Calculated properties

[HSE06 on r²SCAN+rVV10 geometries] wurtzite ZnO doped with 25% Ca on the cation sites, (0001) layer biaxially strained by -3%, one Zn36Ca12O48 quasirandom cell, no configurational averaging (remark: this method missed its lab check): computed energy band gap (counting any defect levels) = 3.15 eV
[LDA] monoclinic (P21/c) ZrO2 with Y on 6.25% of the cation sites and compensating vacancies on 1.56% of the O sites, clamped to the polar phase's (001) plane at 0% biaxial strain, in its own lowest orientation, one quasi-random Zr30Y2O63 cell (remark: not checked against measurements): computed energy band gap (counting any defect levels) = 3.59 eV
[HSE06 on r²SCAN+rVV10 geometries] wurtzite GaN doped with 33.3% Y on the cation sites, (0001) layer biaxially strained by 0%, one Ga32Y16N48 quasirandom cell, no configurational averaging (remark: this method missed its lab check): computed energy band gap (counting any defect levels) = 3.06 eV
[HSE06 on r²SCAN+rVV10 geometries] wurtzite AlN with Sc on 33.3% of the cation sites, (0001) film at -3% biaxial strain, one quasi-random Al32Sc16N48 cell, uniform polarization reversal through the layered hexagonal structure: computed energy band gap (at the transition state) = 2.62 eV
[HSE06 on r²SCAN+rVV10 geometries] wurtzite Al0.83Sc0.17N with Gd on 2.08% of the cation sites, stress-free, one quasi-random Al39Sc8GdN48 cell, uniform polarization reversal through the layered hexagonal structure (remark: 4f levels left out): computed energy band gap (at the transition state) = 3.49 eV
[HSE06 on r²SCAN+rVV10 geometries] NaCl-type MgO with 4 Be substituted for Mg per 16 formula units, single SQS, (001) film under -1% biaxial strain, space group P1 (remark: not checked against measurements): computed energy band gap = 6.57 eV
[HSE06 on r²SCAN+rVV10 geometries] La,F-codoped polar orthorhombic ZrO2 (Pca2₁) with La on 12.5% of cation sites and F on 6.25% of anion sites, zero stress, single Zr28La4O60F4 SQS, homogeneous polarization switching via the tetragonal phase: computed energy band gap (at the transition state) = 5.61 eV
[DD-PBE0 on r²SCAN+rVV10 geometries] rutile TiO2 with 2 Sr for Ti and 2 O vacancies in 8 formula units, lowest arrangement found, stress-free, space group P1 (remark: not checked against measurements; the rutile cell is probably only metastable; the rutile cell is partly reconstructed; functionals give different forms of the rutile cell): computed energy band gap = 5.05 eV
[HSE06 on r²SCAN+rVV10 geometries] wurtzite GaN with Sb on 4.17% of the cation sites, stress-free, one quasi-random Ga46Sb2N48 cell (remark: this method missed its lab check): computed energy band gap (counting any defect levels) = 1.62 eV
[HSE06 on r²SCAN+rVV10 geometries] HfO2 with the monoclinic P21/c structure, Y acceptors on 12.5% of the cation sublattice, O-site vacancies (3.12%) providing charge compensation, 0% biaxial strain relative to the polar phase's (001) plane, lowest-energy orientation for this phase, one Hf28Y4O62 SQS cell (remark: not checked against measurements): computed energy band gap (counting any defect levels) = 5.33 eV
[PBEsol] tetragonal (P42/nmc) HfO2 with Ce on 6.25% of the cation sites, clamped to the polar phase's (001) plane at 0% biaxial strain, in its own lowest orientation, one quasi-random Hf30Ce2O64 cell (remark: not checked against measurements): computed energy band gap (counting any defect levels) = 2.40 eV
[HSE06 on r²SCAN+rVV10 geometries] rutile phase of TiO2, (100) film at -1% biaxial strain, space group Pnnm (remark: not checked against measurements): computed energy band gap = 3.45 eV
[DD-PBE0 on r²SCAN+rVV10 geometries] perovskite-phase LaScO3, orthorhombic Pnma film, (001) epitaxy, isotropic in-plane strain 0% (remark: not checked against measurements): computed energy band gap = 6.07 eV
[r²SCAN+rVV10] 180° polarization domain wall on (31-40) in wurtzite-structure ZnS, IDB* domain wall, kink-to-kink distance 3½ cells, elementary step carried by the kinks already present (remark: not checked against measurements; small changes of the gap are unreliable): computed energy band gap (of a single domain, on the supercell's k-mesh) = 2.78 eV, computed energy band gap (with the walls, on the supercell's k-mesh) = 2.81 eV, valence band edge relative to the single-domain value = 0.00 eV, conduction band edge energy referenced to the single-domain conduction band edge = 0.03 eV
[HSE06 on r²SCAN+rVV10 geometries] tetragonal ZrO2 (P42/nmc) whose cation sites are 3.12% La and 3.12% Al and whose O sites are 1.56% vacant for charge compensation, stress-free, Zr30LaAlO63 SQS supercell, one configuration (remark: not checked against measurements): computed energy band gap (counting any defect levels) = 5.57 eV
[HSE06 on r²SCAN+rVV10 geometries] perovskite-type SrTiO3/CaZrO3 superlattice with (111) interfaces, 3 and 1 cation planes in turn, stress-free, space group R3 (remark: not checked against measurements): computed energy band gap = 4.15 eV
[HSE06 on r²SCAN+rVV10 geometries] wurtzite Al0.67Sc0.33N doped with 4.17% In on the cation sites, stress-free, Al30Sc16In2N48 SQS supercell, one configuration (remark: this method missed its lab check): computed energy band gap (counting any defect levels) = 4.55 eV
[HSE06 on r²SCAN+rVV10 geometries] wurtzite Al0.67Sc0.33N carrying Be on the cation sublattice at 8.33% site occupancy and O on the anion sublattice at 8.33% site occupancy, stress-free, Al28Sc16Be4N44O4 SQS supercell, one configuration (remark: this method missed its lab check): computed energy band gap (counting any defect levels) = 4.22 eV
[r2SCAN] m-phase HfO2 with P21/c symmetry, on a (111) polar-phase template at -2% epitaxial strain, each phase in its own minimum-energy orientation (remark: not checked against measurements; the monoclinic phase is strongly distorted): computed energy band gap = 5.11 eV
[r²SCAN+rVV10] wurtzite GaN with Ca on 16.7% of the cation sites and Si on 16.7% of the cation sites, (0001) film at -2% biaxial strain, one quasi-random Ga32Ca8Si8N48 cell (remark: the same calculation in HSE06 missed its lab check): computed energy band gap (counting any defect levels) = 1.88 eV
[r2SCAN] wurtzite Al0.67Sc0.33N with Ga on 16.7% of the cation sites, (0001) film at 0% biaxial strain, one quasi-random Al24Sc16Ga8N48 cell (remark: the same calculation in HSE06 missed its lab check): computed energy band gap (counting any defect levels) = 3.75 eV
[HSE06 on r²SCAN+rVV10 geometries] polar orthorhombic (Pca21) Hf0.5Zr0.5O2 with In on 12.5% of the cation sites and compensating vacancies on 3.12% of the O sites, zero stress, single Hf14Zr14In4O62 SQS, homogeneous polarization switching via the tetragonal phase (remark: the tetragonal structure is distorted): computed energy band gap (at the transition state) = 4.96 eV
[HSE06 on r²SCAN+rVV10 geometries] polar orthorhombic (Pca21) HfO2 with Y on 3.12% of the cation sites and Ta on 3.12% of the cation sites, stress-free, one quasi-random Hf30YTaO64 cell (remark: not checked against measurements): computed energy band gap (counting any defect levels) = 5.36 eV
[HSE06 on r²SCAN+rVV10 geometries] wurtzite AlN with Sc on 41.7% of the cation sites, stress-free, one quasi-random Al28Sc20N48 cell (remark: this method missed its lab check): computed energy band gap (counting any defect levels) = 4.43 eV
[r²SCAN+rVV10] polar orthorhombic (Pca21) Hf0.5Zr0.5O2 with Ba on 3.12% of the cation sites and compensating vacancies on 1.56% of the O sites, (001) film at +2% biaxial strain, one quasi-random Zr16Hf15BaO63 cell (remark: not checked against measurements): computed energy band gap (counting any defect levels) = 4.11 eV
[HSE06 on r²SCAN+rVV10 geometries] tetragonal (P42/nmc) ZrO2 with Ca on 3.12% of the cation sites and compensating vacancies on 1.56% of the O sites, clamped to the polar phase's (001) plane at -3% biaxial strain, in its own lowest orientation, one quasi-random Zr31CaO63 cell (remark: not checked against measurements): computed energy band gap (counting any defect levels) = 5.40 eV
[PBEsol] Hf0.5Zr0.5O2 in the tetragonal P42/nmc structure with Sr replacing 3.12% of the cations, charge-balanced by vacancies on 1.56% of the O sites, -3% biaxial strain relative to the polar phase's (111) plane, lowest-energy orientation for this phase, one Zr16Hf15SrO63 SQS cell (remark: not checked against measurements; the tetragonal cell is distorted, and is tetragonal only on average): computed energy band gap (counting any defect levels) = 3.73 eV
[r2SCAN] tetragonal (P42/nmc) ZrO2 with Ce on 12.5% of the cation sites, clamped to the polar phase's (111) plane at -2% biaxial strain, in its own lowest orientation, one quasi-random Zr28Ce4O64 cell (remark: not checked against measurements): computed energy band gap (counting any defect levels) = 2.59 eV
[HSE06 on r²SCAN+rVV10 geometries] Al-substituted rutile TiO2 (16-f.u. supercell, 2 Al_Ti, 1 oxygen vacancy), epitaxial (001) film at a biaxial strain of +2%, most stable of the arrangements tested, Cm phase (remark: not checked against measurements; the rutile cell can't hold a distortion that may lower it): computed energy band gap = 3.54 eV
[LDA] antipolar orthorhombic (Pbca) HfO2 with Ce on 12.5% of the cation sites, with the dopants filling adjacent cation planes in turn, normal to the polar phase's b axis, stress-free, Hf28Ce4O64 cell (remark: not checked against measurements): computed energy band gap (counting any defect levels) = 2.23 eV
[r²SCAN+rVV10] parallel-stacked bilayer WS2 in AbA BcB registry, anion sites in capitals, lowest plane first, at a biaxial strain of -2% (remark: not checked against measurements): computed energy band gap = 1.73 eV
[HSE06 on r²SCAN+rVV10 geometries] lanthanum- and titanium-doped Pca2_1 ZrO2 with the two dopants on 6.25% and 3.12% of the cation sites respectively and 1.56% of the O sites vacant for charge compensation, 0 GPa, one Zr29La2TiO63 quasirandom supercell, spatially uniform +P to −P switching, cross-plane oxygen motion through Pbcm: computed energy band gap (at the transition state) = 4.55 eV